Formula & Symmetry & System & Theory & Diffusion barrier of lithium vacancies along the easiest route, computed with a machine-learning force field (MLFF) [eV] \\
\hline
LiCaN & Pnma & ion: Li, by: vacancy, directions: 1 & a learned potential (on structures that it relaxed and DFT didn't) & 0.00 \\
Li3BN2 & P42/mnm & ion: Li, by: vacancy, directions: 1 & a learned potential (on structures that it relaxed and DFT didn't) & 0.41 \\